{"formula": "Al(111)/ZnAl2O4(001)", "xc": "r2SCAN+rVV10 with HSE06 band edges", "ΦBn [eV]": 2.03}
{"formula": "cubic ZnSe(110)/ilmenite-type CaSnO3(10-14) interface", "xc": "r2SCAN+rVV10 with HSE06 band edges", "valence band lineup (ZnSe measured from CaSnO3) [eV]": 2.19, "conduction band lineup (ZnSe measured from CaSnO3) [eV]": -0.27}